Simulation summary

GeSi3 [I-42d] / HSE06+D3 / theoretical smallest direct band-gap energy Eg,dir: 1.13 eV / theoretical energy gap including spin-orbit interaction: 1.00 eV / ρ_calc: 3.24 g/cm^3 / energy relative to the most stable decomposition products: 9 meV atom⁻¹
SrLaAlTiO6 [F-43m] / r²SCAN / average volume per atom: 11.3 Å³/atom
YNi4Ge (10-10) surface [P6_222] / r²SCAN (remark: on the Y3Ni2Ge side of (10−10), N next to Ni and Y, H to Ni, at a higher saddle than the lowest, with the bond at 1.33 Å) / transition-state (TS) energy for NH3 splitting at the r2SCAN level: -0.42 eV
SnSb3S3Br5 [P1], (102) surface / r2SCAN+rVV10 / specific surface energy: 0.23 J/m²
CaZnAl2GeTe3 [P2_1] / HSE / average volume per atom: 30.7 Å³/atom
WMnIr6 [P-6m2] / r²SCAN / mean E_vac for a set of vacancies: 2.28 eV
Ga4(OH)8Cl3F [P1] / HSE / theoretical band gap: 5.07 eV
Ba3Si4Se [R3c] / HSE / theoretical band gap: 1.78 eV
YPtAl [Pnma] / r²SCAN / magnetic moment: 0.00 μB/atom
Sc12AlSe16 [I-43m], face: (1 0 0) / r²SCAN / proportion of the equilibrium crystal habit covered by {100} faces: 100 %
Cs2Sc2Ti3O10 (100) surface [C2/c] / r2SCAN+U+rVV10 / specific surface energy: 0.16 J/m²
RbNaLiCuTe2 [P-4m2] / HSE06+D3 / magnetic moment: 0.00 μB/atom
BaPdO2 [Pnma] / r²SCAN / average volume per atom: 18.8 Å³/atom
TiNbN2 [P6_3/mmc] / r²SCAN (remark: the magnetic order is undecided) / highest magnetic moment on any atom: 0.23 μ_B / saturation magnetization: 0.00 T / absolute spin polarisation at the Fermi level: 0.00 % / ferromagnetic stabilization energy relative to the lowest competing magnetic order: -0.7 meV per magnetic atom
AgSbTeO6 [P312] / r²SCAN / shear modulus: 28 GPa / modulus of elasticity: 77 GPa
NASICON-type NaSn2(PO4)3 [R-3] / r2SCAN+rVV10 / theoretical band gap: 4.71 eV
BaAlTaO5 [Cmce] / r²SCAN / magnetic moment: 0.00 μB/atom
Mg2ScO2(BO3) [P2/m] / r²SCAN / ρ_calc: 3.39 g/cm^3 / energy relative to the most stable decomposition products: 18 meV atom⁻¹ / atomization energy per atom: 6.24 eV atom⁻¹
Hf2TeSe3 [P-3m1] / r2SCAN+rVV10 / bulk modulus: 32 GPa
WTc3 (20-21) surface [P6_3/mmc] / r²SCAN / specific surface energy: 2.78 J/m²
Sr3Ca(O2)4 [P4/mmm] / HSE / theoretical smallest direct band-gap energy Eg,dir: 4.74 eV / theoretical energy gap including spin-orbit interaction: 4.72 eV
Y2MnIr2 [Immm], elements: metals / r²SCAN / lowest energy change on exchanging the positions of two dissimilar atoms: 1.34 eV
Cu2Cd2Zn2GeS7 [Imm2] / r²SCAN / magnetic moment: 0.00 μB/atom
Sr2Ca2Be3(SO4)F12 [P-4m2] / r²SCAN / ρ_calc: 3.24 g/cm^3 / energy relative to the most stable decomposition products: 27 meV atom⁻¹ / atomization energy per atom: 5.35 eV atom⁻¹